Calculated properties

TASK predicts that Na$_{3}$NbSe$_{4}$ (001) (I-43m) (film 18.4 angstroms in thickness) has a theoretical E$_{g}$ of 2.1 eV.